Calculated properties

When rhombohedral carbon dioxide (R$\bar{3}$c) (0.5 GPa) is calculated with HSE06+D3, the theoretical band gap is 8.43 eV.

When MoCo3 (R-3m) (on the lattice of TaCo3) is calculated with PBEsol+DMFT, the theoretical band gap is 0.00 eV.

When orthorhombic Pt$_{3}$Co$_{2}$ (Cmmm) is calculated with HSE, the theoretical band gap is 0.00 eV.

When cubic MnCo$_{7}$ (Fm$\bar{3}$m) (3 GPa) is calculated with GGA-PBEsol, the theoretical band gap is 0.00 eV.

When Ti2HfMoC4 (C2/m) (+1.5% biaxial strain in the (001) plane) is calculated with HSE, the theoretical band gap is 0.00 eV.

We ran r²SCAN+SOC on monoclinic TaTiSi$_{4}$ (P2/c) ((100) in-plane biaxial strain of -1.5%) and found that its theoretical band gap is 0.00 eV.

We ran DD-r²SCANH on monoclinic Sn$_{3}$Si$_{2}$GeN$_{8}$ (Cm) (10 GPa) and found that its theoretical band gap is 3.11 eV.

When rhombohedral ZrTiNi$_{2}$Si$_{2}$ (R3m) is calculated with r²SCAN, the theoretical band gap is 0.86 eV.

We ran GGA-PBEsol on CdHfF6 (R-3) and found that its theoretical band gap is 5.81 eV.

When orthorhombic GaIn$_{2}$N$_{3}$ (Imm2) is calculated with HSE, the theoretical band gap is 1.04 eV.

We ran vdW-DF3-opt2 on a 2D form of GaB$_{3}$N$_{2}$P$_{2}$ (uniaxially strained in-plane by +1%, normal to a shortest lattice vector) and found that its theoretical band gap is 1.63 eV.

We ran vdW-DF-cx on monoclinic CuAsSe$_{4}$ (C2/m) and found that its theoretical band gap is 0.00 eV.

We ran r²SCAN on orthorhombic Rh$_{5}$Cu$_{2}$ (Immm) and found that its theoretical band gap is 0.00 eV.

When triclinic Pb$_{4}$Sb$_{6}$S$_{13}$ (P1) (1.5 GPa) is calculated with DFT-LDA, the theoretical band gap is 0.80 eV.

We ran r²SCAN+D3(BJ) on trigonal Ga$_{3}$AlTeSe$_{3}$ (P3m1) (2 GPa) and found that its theoretical band gap is 0.83 eV.

When hexagonal LaCdGa (P6$_{3}$/mmc) is calculated with HISS, the theoretical band gap is 0.00 eV.

When monoclinic TcPdO$_{4}$ (P2$_{1}$/c) ((001) in-plane biaxial strain of +1.5%) is calculated with TASK, the theoretical band gap is 0.00 eV.

When COSe (R3m) (on the lattice of COS) is calculated with LDA+SOC, the theoretical band gap is 3.08 eV.

We ran SCAN+rVV10 on orthorhombic ordered CdSe$_{0.125}$Te$_{0.875}$ (Pmm2) and found that its theoretical band gap is 0.86 eV.

We ran optPBE-vdW on orthorhombic ordered Sn$_{0.1}$Ge$_{0.3}$Si$_{0.6}$ (Imm2) (+0.75% [001]/[010] shear strain) and found that its theoretical band gap is 0.21 eV.

When Nb5MnRh4 (P4/mmm) is calculated with HISS, the theoretical band gap is 0.00 eV.

We ran GW (G0W0 from PBE) on CdSc2O4 (Fd-3m) (at 4 GPa) and found that its theoretical band gap is 4.40 eV.

When Fe6PtPdNi2 (P4mm) (-3% biaxial strain in the (001) plane) is calculated with GGA-PBEsol, the theoretical band gap is 0.00 eV.

When chalcopyrite copper gallium telluride (+1.5% uniaxial strain parallel to [100]) is calculated with PBE0, the theoretical band gap is 1.88 eV. Measurements on unstrained CuGaTe2 (chalcopyrite, I-42d) find a band gap of 1.23 eV.